Computed values

[PBEsol+SOC] FeYB₂O₆ (R3̄) (remark: not the ground state): calculated band gap = 0.71 eV
[LDA] WZr₂Ge₂Si₄ (C222): calculated band gap = 0.00 eV
[LDA] InAgPtMg (F4̄3m): cell volume per atom = 16.7 Å³ per atom
[SCAN+rVV10] SnSeS (P2/m): energy of mixing ΔE_mix (reference states: SnSe₂ and SnS₂, both in space group R3̄m) = 6.300 meV atom⁻¹
[r²SCAN+D3(BJ)] CsRbLa2O4 (P-6m2), +3% biaxial strain in the (0001) plane, other dimensions held (remark: without LO-TO splitting): highest Γ-point phonon frequency = 411 cm^-1
[PBEsol] SnSi₆C (P3m1), external pressure of 5 GPa: cell volume per atom = 18.0 Å³ per atom
[SOGGA] SnCoLi₂O₄ (P2/m): largest atomic spin magnetic moment = 2.549 Bohr magnetons
[HISS] InSr₂O₃F (P4/nmm): B_0 = 107 GPa
[PBEsol+D3] Na5PS (P4/mmm): E_f = -0.70 eV per atom
[SevenNet-l3i5 (machine-learned potential)] InCa₃N (Pm3̄m) (remark: without LO-TO splitting): highest Γ-point phonon frequency = 272 cm^-1
[HSEsol] ZnS (P3m1), +2% equibiaxial strain in (112̄0), other strain components zero: calculated band gap = 3.01 eV [measured: unstrained ZnS (β, F-43m): band gap = 3.54 eV (300 K)]
[r2SCAN] Al₂AgPt₂Ru (P4̄m2): E_f = -0.24 eV per atom
[PBEsol] GaAlPBi (P3m1): lowest zone-center optical phonon frequency (negative if imaginary) = 43.04 cm^-1
[r2SCAN] Ir₄N (Pm3̄m), with the lattice vectors of Co₄N: lowest zone-center optical phonon frequency (negative if imaginary) = -211.8 cm^-1
[r²SCAN+rVV10] ZnAu₂CaSr (Imm2): density of states within about 0.2 eV of the Fermi energy = 0.425 states/eV per atom
[HSE06] BiSc₂SbO₈ (Immm): cell volume per atom = 12.3 Å³ per atom
[PBEsol on HSE06 bands with spin–orbit coupling] AlSi₃C₃N (Pm): mean mobility of electrons over crystal directions at 300 K = 764.9 cm² V⁻¹ s⁻¹, hole mobility μ_h at 300 K (averaged over directions) = 227.8 cm² V⁻¹ s⁻¹
[HSE06] LaMn2Ga2 (I4/mmm) (remark: not the ground state): cell volume per atom = 21.6 Å³ per atom
[PBEsol] TaNaN₂ (R3̄m), external pressure of 2.5 GPa: cell volume per atom = 11.6 Å³ per atom
[PBEsol] Zn₂Be₃SeTe₄ (R3m), -2.25% [112̄0] uniaxial strain, lateral dimensions fixed: mean nearest-neighbour (NN) spacing = 2.389 Å, minimum distance from Zn to its nearest neighbors = 2.440 Å, distance from Zn to its farthest first-shell neighbor = 2.609 Å
[r2SCAN] HgMoF6 (R-3m) (remark: without LO-TO splitting): highest Γ-point phonon frequency = 699 cm^-1
[HSE06] PdZrTiMg (Cmm2): cell volume per atom = 18.9 Å³ per atom
[HSE06] B3 BeS: cell volume per atom = 14.3 Å³ per atom
[r2SCAN] rutile-type ZrO2 (P42/mnm): cell length a = 4.870 Å, lattice constant c = 3.260 Å, volumetric mass density = 5.293 g/cm^3, mean nearest-neighbour (NN) spacing = 2.106 Å, minimum distance from O to its nearest neighbors = 2.106 Å, distance from O to its farthest first-shell neighbor = 2.109 Å [measured: ZrO2 (monoclinic, P21/c): density = 5.7 g/cm³]